Computed values

crystal  space group  case  theory  remark  result  lab value
monoclinic silver tetrachloroaurate  No. 15  atomically thin sheet, 2 layers  TASK  -  theoretical minimum direct energy gap 1.255 eV  -
Ru2CuZn9  P4/mmm  -  r²SCAN  -  density of states within about 0.4 eV of the Fermi energy 0.387 states/eV per atom  -
orthorhombic LaLuCr$_{2}$CSi$_{2}$  No. 63  -  PET-OMat-S (machine-learned potential)  -  arithmetic mean of the Voigt and Reuss shear moduli 67.57 GPa; E$_{VRH}$ 155.0 GPa; maximum phonon frequency at Γ (simulation cell) 662.7 1/cm; mixing energy relative to La$_{2}$Cr$_{2}$CSi$_{2}$ and Lu$_{2}$Cr$_{2}$CSi$_{2}$ in the I4/mmm structure 27.23 meV atom⁻¹; VRH Poisson's ratio 0.147; polycrystalline longitudinal sound velocity 4.997 km/s  -
monoclinic YAu$_{3}$Ga$_{2}$  No. 12  -  GGA-PBEsol  -  atomic volume 18.4 A^3/atom  -
MgAg2GeO4  I-4  Au substituting for Mg, 1 in 4  r²SCAN  -  total magnetization of the cell 0.999 μ_B; maximum atom-resolved spin moment 0.198 μ_B  -
trigonal BaRhTeO$_{6}$  No. 149  -  PBEsol+DMFT  -  theoretical E$_{gap}$ 0.41 eV  -
Ti4PtZn  P4/mmm  -  SevenNet-l3i5 (machine-learned potential)  without LO-TO splitting  ω$_{max}$(Γ) 280 1/cm  -
tetragonal V$_{5}$Ru$_{2}$Fe  No. 139  (100) surface, 4.1 Å film  r²SCAN  -  density of states within about 0.2 eV of the Fermi energy 1.118 states/eV per atom  -
tetragonal TiMnAl$_{2}$  No. 123  (110) surface, 3.9 Å film  HSE06  -  electron work function 4.05 eV  -
MnRhSb  F-43m  (110) surface, 6.4 Å film  r²SCAN  -  surface energy γ 1.24 J/m2  -
rhombohedral K$_{2}$MnGeF$_{6}$  No. 148  (10$\bar{1}$0) surface, 3.5 Å film  HSE06  -  maximum atom-resolved spin moment 4.094 μ_B  -
orthorhombic Ac$_{2}$FeN$_{3}$  No. 71  -  MS-B86bl  -  maximum atom-resolved spin moment 2.433 μ_B  -
orthorhombic Ga$_{2}$Al$_{2}$As$_{3}$Sb  No. 35  -  GFN1-xTB (tight binding)  -  atomic volume 23.9 A^3/atom  -
tetragonal VSn  No. 139  (001) surface, 14.8 Å film  BLYP  doubtful: it includes the strain energy of another functional's geometry  surface energy γ 0.29 J/m2  -
rock-salt gallium nitride  No. 225  (110) surface, 10.5 Å film  r²SCAN  -  average nearest-neighbor distance ⟨d$_{NN}$⟩ 2.042 angstrom; slab thickness between the outermost nuclei 8.790 angstrom; shortest interatomic distance 1.981 angstrom  -
tetragonal TaNb$_{8}$  No. 139  (100) surface, 14.7 Å film  GGA-PBEsol  -  density of states within about 0.2 eV of the Fermi energy 1.144 states/eV per atom  -
tetragonal Ta$_{4}$WCr  No. 123  (110) surface, 4.5 Å film  r²SCAN  -  average nearest-neighbor distance ⟨d$_{NN}$⟩ 2.531 angstrom; slab thickness between the outermost nuclei 2.129 angstrom; shortest interatomic distance 2.434 angstrom  -
trigonal Hf$_{2}$TaSe$_{4}$Te$_{2}$  No. 156  -  rev-vdW-DF2  -  density of states within about 0.4 eV of the Fermi energy 0.322 states/eV per atom  -
monoclinic BaAg$_{2}$SiSe$_{2}$Te$_{2}$  No. 5  Cl at the Se position, 1 in 8  GGA-PBEsol  doubtful  substitutional energy 0.27 eV  -
rhombohedral CoPdNi$_{5}$  No. 160  (11$\bar{2}$0) surface, 5.0 Å film  GGA-PBEsol  -  surface energy γ 2.44 J/m2  -
tetragonal LaZnPO  No. 129  (101) surface, 3.6 Å film  HSE06  -  theoretical E$_{gap}$ 2.63 eV  bulk LaZnPO (P4/nmm): band gap 1.5 eV (approximate)
cubic MoFe$_{2}$Al  No. 225  -  LDA  not the ground state; doubtful: it includes the strain energy of another functional's geometry  formation energy from the elements -0.20 eV per atom  -
orthorhombic GeAl$_{2}$O$_{4}$  No. 40  -  HSE06  -  theoretical maximum gap around the Fermi energy 5.292 eV; theoretical occupied-unoccupied gap 5.292 eV  -
trigonal RaCa$_{2}$As$_{2}$  No. 164  (11$\bar{2}$0) surface, 9.7 Å film  HSE06  -  surface energy γ 0.68 J/m2  -
tetragonal FeNi$_{5}$  No. 123  (110) surface, 5.2 Å film  LDA  doubtful: it includes the strain energy of another functional's geometry  surface energy γ 3.19 J/m2  -
tetragonal Cu$_{3}$SbTe$_{4}$  No. 121  neutral vacancy on the Cu sublattice (site 1 of 2), 40-atom cell  r²SCAN  -  density of states within about 0.4 eV of the Fermi energy 0.363 states/eV per atom  -
tetragonal Ru$_{2}$CoAl$_{2}$  No. 139  -  LDA  -  lowest optical-branch frequency at the BZ center (negative for an imaginary mode) 154.1 1/cm  -
monoclinic Fe$_{2}$CoPdNi$_{2}$  No. 12  -  EAM (force field)  -  lowest optical-branch frequency at the BZ center (negative for an imaginary mode) 81.41 1/cm  -
InGa7As2Sb6  P1  neutral Ga vacancy (site 6 of 7), 32-atom cell, from the pure elements  r2SCAN+SOC  doubtful: it includes the strain energy of another functional's geometry  E$_{form}$ 2.67 eV  -
Mg2CoIrSn2  P-4m2  -  GGA-PBEsol  -  atomic volume 18.5 A^3/atom  -
monoclinic SiSTe  No. 14  -  TASK  -  CBM effective mass 0.63 mₑ  -
tetragonal TiSn$_{2}$O$_{6}$  No. 136  Cl at the O position (site 2 of 2), 1 in 24  SOGGA11  doubtful  total magnetization of the cell 0.469 μ_B; maximum atom-resolved spin moment 0.279 μ_B  -